DFT results

With DFT (r2SCAN), we obtain for CrRh4Pt (Pmmm) an elastic constant (C11) of 451 GPa, an elastic constant (C12) of 176 GPa, an elastic constant (C13) of 114 GPa, an elastic constant (C22) of 374 GPa, an elastic constant (C23) of 188 GPa and an elastic constant (C33) of 456 GPa.